Computed values

compound, system, theory, remark, result
a free-standing (011) film of 8 cation layers cut from polar orthorhombic (Pca21) Hf0.5Zr0.5O2, "polar axis c, Hf and Zr in alternate planes, with 1 × (O replaced by N on the positive face and H⁺ added on the negative face) per 37 Å² cell", one-shot HSE06 on r2SCAN+rVV10 orbitals and geometries, not checked against measurements; the bare film is only metastable, "energy change from the bare film (per pair of charges put on the faces, taking up NH3 and giving off H2O, negative if favorable) 0.482 eV"
cyclo[CCCH2CH2CCH(O)CH2CH2](ads) + O(ads) → cyclo[CCCH2CH2CH(O)CCH2CH](ads) + OH(ads) on Ir(100), -, optB88-vdW//rev-vdW-DF2, not checked against measurements, reaction energy (each species adsorbed separately) -0.22 eV
a bilayer of H-MoSTe (S-Mo-Te from the bottom) in AbA AbA stacking, "sites lettered from the bottom, anions in capitals", HSE06-D3(BJ) on r2SCAN+rVV10 geometries, "not checked against measurements; rough, as the gap is nearly or fully closed", electrostatic potential step (vacuum above minus below) 3027.6 mV
α-cristobalite SiO2(101) surface with 4.9 single silanol groups per nm², "band of the Si-O stretch of OH bonded to Ir and Si (one mode per cell) at the reacting site after the step O-H* + Ir(EtCp)(cod) → O-Ir(cod)* + EtCpH (cod = 1,5-cyclooctadiene), 1.6 nm² supercell", r2SCAN+rVV10, not checked against measurements; the product may have lower forms, "infrared intensity (per cell, field normal to the surface) 39 km/mol"
B1 MgO, "(Li_Mg–Sc_Mg) defect complex, charge +1, spin 1/2, about Cs symmetry, nucleus: Li with 6 O at 1.95 to 2.32 Å, part of the defect, 2.32 Å from the atom with the most spin", DFT-HSE06, "HSE06, which gave the structure, may spread the hole too far", principal ⁷Li hyperfine value (smallest in size) -1.99 MHz; principal ⁷Li hyperfine value (middle in size) -7.37 MHz; principal ⁷Li hyperfine value (largest in size) -7.39 MHz
monoclinic ZrO2(010) between TiN(001) electrodes with 5.5 more O per nm², N atom (bonded to 1 C at 1.32 Å and 5 Ti at 2.26 to 2.46 Å; bonded to the added C; in the electrode's outer plane) at interstitial C (1.3 Å outside the electrode's outer plane) in a stack, r2SCAN ΔSCF, atoms' shifts narrowly missed their lab check; one small model of the interface, core-level N 1s binding-energy shift (relative to the same atom without the defect) 1.78 eV
w-AlN, "Ru_Al defect, charge -2, spin 3/2, about C3v symmetry, nucleus: Al with 4 N at 1.82 to 1.93 Å, 2.91 Å from the atom with the most spin, mean of 3 alike", DFT-HSE06, the isotropic part lacks core polarization, principal ²⁷Al hyperfine value (smallest in size) 2.06 MHz; principal ²⁷Al hyperfine value (middle in size) 2.53 MHz; principal ²⁷Al hyperfine value (largest in size) 4.27 MHz
single Mo adatom on I-covered Cu(111) (θ_I = 0.25 ML), -, r2SCAN+rVV10, "the adatom is only metastable, as it can enter the surface; the adatom is metastable, as it's lower once it enters or rearranges the surface; the added element's arrangement is assumed", distance to the nearest Cu atom (at its lowest site) 2.46 Å; height above the clean surface's outermost atom (at its lowest site) -0.16 Å; Bader charge (at its lowest site) 0.80 e; magnitude of its Hirshfeld spin moment (at its lowest site) 3.03 μB
Ni(tmeda)Cl2* + AlI2* -> Ni(tmeda)Cl* + AlClI2* on the Al-terminated (100) surface of NiAl, tmeda: tetramethylethylenediamine, harmonic transition-state theory on optB88-vdW//rev-vdW-DF2, "the same calculation in rev-vdW-DF2 missed its lab check on barriers; the barrier may be far too high, as the path may not begin at the reactant's lowest pose; only an estimate, as no saddle converged; further bonds break past the saddle", "log10 of the backward rate constant in s⁻¹ (300 °C, per site at unit coverages) 2.4"
bare Rh(111), "ordered monolayer of the phosphonic acid C10H6F17O3P (R-PO(OH)2 → RPO3H* + ½ H2, R = 1H,1H,2H,2H-perfluorodecyl), 2.68 molecules per nm², 1 per cell", optB88-vdW on rev-vdW-DF2 geometries, not checked against measurements; noisy by about 0.05 eV, work function of the uncoated surface 5.46 eV
the reaction Ru(MeCp)2* + O* → Ru(cyclo[C(CH2)CHCHCHCH])(MeCp)* + OH* on Ru(0001) precovered with 7.5 O per nm², 1.59 nm² cell, rev-vdW-DF2, this method missed its lab check on clean surfaces' barriers; the clean surface's cell may differ in width, "energy of the transition state less that on the clean surface, both relative to the gas 0.81 eV"
zinc blende AlAs, "V_As defect, spin state with total moment 1 μB for defect charge 0 and 0 μB for defect charge -1", HISS, "one charge is never the lowest (negative U); from an extrapolated curve; such barriers missed their lab check, and real ones can be far lower", classical capture barrier from the configuration-coordinate curves (hole capture at charge -1) 0.92 eV